We ran HSE06 on a S-on-Se substitution in a sheet of TeSe2 (site fraction 1/24) and found that its electron affinity χ is 3.55 eV.
When a sheet of zirconium tin selenide ZrSnSe4 is calculated with HSE06, the electron affinity χ is 5.44 eV.
When a sheet of CoTeBr (space group C2/m) (2-layer) is calculated with r2SCAN+rVV10, the electron affinity χ is 4.46 eV.
We ran r²SCAN on a (11-20)-oriented surface of calcium tin nitride CaSnN2 (space group R-3m) (d_slab = 13.2 Å) and found that its electron affinity χ is 3.15 eV.